formula & symmetry & case & method & remark & result \\
\hline
K3VO4 & I-42m & (100) surface, 5.6 Å film & HISS & - & theoretical band gap 4.54 eV \\
intermetallic AuCu7 & Fm-3m & neutral Cu(Au), periodic cell with 32 atoms & DFT (r2SCAN) & - & density of states within about 0.4 eV of the Fermi level 0.305 states/eV per atom \\
intermetallic Ga2SnBi2 & I4/mmm & (101) facet, 3.7 Å thick & PBEsol+D3 & - & work function 4.30 eV \\
PdAg4Zn5 & P4/mmm & (101) surface, 6.0 Å film & DFT (LDA) & - & density of states within about 0.2 eV of the Fermi level 0.362 states/eV per atom \\
V2Mo2Ge3Si5 & Amm2 & W substituting for V (next to 3 Ge and 7 Si), 1 in 6 & r2SCAN+rVV10 & - & substitution energy 0.30 eV \\
intermetallic MnNi3Ga & - & (110) slab, ca. 8 Å thick, in the ordered crystal's own setting, outermost Ni sites occupied by Pt & DFT-PBEsol & doubtful: the cells may differ in a second way, such as a distortion that only some of them made, so their differences needn't come from the stated change & work function 4.65 eV \\
Y2LuScO6 (yttrium lutetium scandium oxide) & P-6m2 & (11-20) facet, 3.6 Å thick & hybrid DFT (HSE06) & - & surface energy 1.06 J/m² \\
Mg6PSe5 & Cm & two dopants in close proximity & HSE12 & - & theoretical widest gap near the Fermi level 2.708 eV; theoretical gap between filled and empty levels 2.708 eV \\
RbPbTlBr6 (rubidium lead thallium bromide) & P312 & - & DFT-PBEsol & - & energy of formation -1.06 eV per atom \\
HgInAsSe & R3m & Ti(In), substituted fraction x = 1/7 & r2SCAN+D3(BJ) & doubtful: the run may have ended in a false, metastable or unconverged electronic or spin state & theoretical widest gap near the Fermi level 0.320 eV; theoretical gap between filled and empty levels 0.000 eV \\
Na2SrCoO4 (sodium strontium cobalt oxide) & I-4 & (100) facet, 8.5 Å thick & hybrid DFT (HSE06) & - & theoretical band gap 2.14 eV \\
BaZn3P3 (barium zinc phosphide) & Pm-3n & Mg(Zn), substituted fraction x = 1/12 & DFT-PBEsol & - & density of states within about 0.4 eV of the Fermi level 0.192 states/eV per atom \\
CuVO3 (copper vanadium oxide) & Cm & (010) facet, 11.0 Å thick & DFT (LDA) & - & electron affinity 5.00 eV \\
intermetallic PdSn4 & C2/m & Au(Pd), substituted fraction x = 1/6 & DFT-PBEsol & - & density of states within about 0.4 eV of the Fermi level 0.449 states/eV per atom \\
monoclinic TbHO2 & - & - & HSEsol & - & theoretical band gap 4.19 eV \\
intermetallic V2CoRu & P4/mmm & - & hybrid DFT (HSE06) & - & density of states within about 0.4 eV of the Fermi level 0.477 states/eV per atom; spin polarisation near the Fermi level 71.12 %; largest spin moment on one atom 1.801 μB \\